Calculations on Hf3VFe8 [R3m] with r2SCAN meta-GGA yield a modulus of rigidity of 91.9 GPa, a Young modulus of 229 GPa, a transverse contraction ratio of 0.25, a density ρ of 10.2 g cm⁻³, a bulk modulus of elasticity of 151 GPa and a universal anisotropy index A^U of 0.19. With r2SCAN meta-GGA, we obtain for hexagonal Y3In [No. 194] a modulus of rigidity of 30.1 GPa, a Young modulus of 75.3 GPa, a transverse contraction ratio of 0.25, a density ρ of 5.43 g cm⁻³, a bulk modulus of elasticity of 50.6 GPa and a universal anisotropy index A^U of 0.06.